compound	space group	theory	calculated E_gap [eV]
ZrNBr	Pmmn	DFT-LDA	1.73